Computed values

[rev-vdW-DF2] GeBi₃SbTe₇ [P3m1, No. 156], -2.4% uniaxial strain along [11-20] (remark: doubtful: the gap is so narrow that the bands may be inverted): electron effective mass = 0.11 electron masses
[PBEsol] ferroelectric orthorhombic HfO₂: electron effective mass = 1.83 electron masses
[PBE] TaNaSO₂ [P4/mmm, No. 123]: electron effective mass = 0.29 electron masses
[PBE] RuTiTe [F4̄3m, No. 216], on the lattice of TiFeTe: electron effective mass = 0.57 electron masses
[rev-vdW-DF2] ordered Al₀.₅In₀.₅N [P3m1, No. 156]: electron effective mass = 0.12 electron masses
[PBE+D3(BJ)] ordered MoS₁.₅Se₀.₂₅Te₀.₂₅ [Pm, No. 6], at 4 GPa (remark: doubtful: the gap is so narrow that the bands may be inverted): electron effective mass = 0.64 electron masses
[PBE] 10H-ZnS: electron effective mass = 0.17 electron masses; vs experiment: ZnS (phase not stated): electron mass = 0.28 m_e (300 K)
[r2SCAN] ordered MgS₀.₈₇₅Se₀.₁₂₅ [P3m1, No. 156], +1% uniaxial strain along [0001]: electron effective mass = 0.27 electron masses
[PBEsol+D3] KLaSn2O6 [I-42m], -0.75% biaxial strain in the (001) plane: electron effective mass = 0.29 electron masses
[r²SCAN+D3(BJ)] ordered AlTe₀.₅Se₀.₂₅S₀.₂₅ [P3, No. 143]: electron effective mass = 0.56 electron masses
[r2SCAN] Zr₃N₂O₃ [Cmc2₁, No. 36], -1.5% biaxial strain in the (001) plane (remark: doubtful): electron effective mass = 1.16 electron masses
[PBE+D3(BJ)] GaAlN2 [R3m]: electron effective mass = 0.22 electron masses
[r²SCAN+D3(BJ)] ordered Hf₀.₂₅Zr₀.₇₅O₂ [P4̄2m, No. 111], -3% biaxial strain in the (110) plane: electron effective mass = 1.33 electron masses
[PBE+D3] ordered Ge₁.₅Si₁.₅N₄ [P6̄, No. 174], +3% biaxial strain in the (0001) plane: electron effective mass = 0.37 electron masses
[r2SCAN] TiZrN₂O [Cc, No. 9], -3% biaxial strain in the (001) plane: electron effective mass = 1.13 electron masses
[GLLB-SC] ordered Sn₀.₇₅Si₀.₂₅O₂ [Cmmm, No. 65], +2% uniaxial strain along [001]: electron effective mass = 0.25 electron masses
[PBEsol] GaIn₂P₃ [I4̄m2, No. 119], -3% biaxial strain in the (110) plane: electron effective mass = 0.08 electron masses
[r2SCAN] ordered W₀.₅Mo₀.₅S₁.₇₅Se₀.₂₅ [Pm, No. 6] (remark: doubtful: the k-points may have missed a band edge, or a crossing of bands): electron effective mass = 0.62 electron masses
[PBE] chalcopyrite AgGaS2 [I-42d], +2% biaxial strain in the (001) plane: electron effective mass = 0.14 electron masses
[r2SCAN] spinel Rh₂CoO₄, +1% biaxial strain in the (001) plane: electron effective mass = 0.55 electron masses
[PBE+D3(BJ)] MoSSe [P6̄m2, No. 187], +2.4% biaxial strain in the (0001) plane (remark: doubtful: the gap is so narrow that the bands may be inverted): electron effective mass = 0.59 electron masses
[PBEsol] Sn₂Pb₃Se₂Te₃ [I4mm, No. 107], +3% uniaxial strain along [110], other dimensions held: electron effective mass = 0.50 electron masses
[WC] Ga₂CdGeN₄ [I4̄, No. 82], -1.5% biaxial strain in the (001) plane: electron effective mass = 0.13 electron masses
[PBE] SnZnAg₂S₄ [Pmn2₁, No. 31]: electron effective mass = 0.11 electron masses
[PW91] ordered AlP₀.₆As₀.₄ [I4̄m2, No. 119] (remark: doubtful): electron effective mass = 0.34 electron masses
[GFN1-xTB (tight binding)] ordered Si₀.₅Ge₀.₅ [Imm2, No. 44], +1.6% uniaxial strain along [100], other dimensions held (remark: doubtful: the gap is so narrow that the bands may be inverted): electron effective mass = 0.34 electron masses
[PBE+D3(BJ)] AlB7N8 [Fmm2], at 1 GPa: electron effective mass = 0.87 electron masses
[PBEsol] ZrSi₄C₅ [I4̄, No. 82]: electron effective mass = 0.84 electron masses
[PBE] berlinite AlPO₄ [P3₁21, No. 152], -1% biaxial strain in the (0001) plane: electron effective mass = 0.51 electron masses
[r2SCAN] Hf₂LaKO₆ [Fm3̄m, No. 225]: electron effective mass = 3.77 electron masses
[PBE+D3(BJ)] ordered MoS₀.₅SeTe₀.₅ [P3m1, No. 156], -1.5% biaxial strain in the (0001) plane: electron effective mass = 0.53 electron masses
[PBE] ordered ScIn₀.₅Ga₀.₅Se₃ [R3, No. 146], -1% biaxial strain in the (0001) plane (remark: doubtful: the gap is so narrow that the bands may be inverted): electron effective mass = 0.46 electron masses